1. HCl* → Cl* + H* on N-precovered Mo(110) (8.0 N/nm²), lateral cell area: 1.12 nm²: rev-vdW-DF2 breaking Cl-H bond distance at the TS 1.49 angstrom, abs(ν_imag) at the TS, rigid slab 635 cm-1, q_ads(TS), net Bader charge -0.19 e, ΔZPE‡ (forward) -0.08 eV
2. the reaction HCl* → Cl* + H* on Al/Sc-terminated Al3Sc(111) precovered with 8.6 Cl per nm², 1.16 nm² cell: rev-vdW-DF2 breaking Cl-H bond distance at the TS 1.48 angstrom, abs(ν_imag) at the TS, rigid slab 186 cm-1, q_ads(TS), net Bader charge -0.39 e, ΔZPE‡ (forward) -0.08 eV
3. the reaction HCl* + O* → OH* + Cl* on Ru(0001): rev-vdW-DF2 breaking Cl-H bond distance at the TS 1.41 angstrom, H-O bond length in the transition state (forming bond) 1.52 angstrom, abs(ν_imag) at the TS, rigid slab 248 cm-1, q_ads(TS), net Bader charge -0.90 e, ΔZPE‡ (forward) -0.03 eV
4. reaction HCl* → Cl* + H* on Si-terminated tetragonal MoSi2(112) precovered with 3.2 CH per nm², lateral cell area: 1.24 nm²: rev-vdW-DF2 breaking Cl-H bond distance at the TS 1.42 angstrom, abs(ν_imag) at the TS, rigid slab 54 cm-1, q_ads(TS), net Bader charge -0.18 e, ΔZPE‡ (forward) -0.04 eV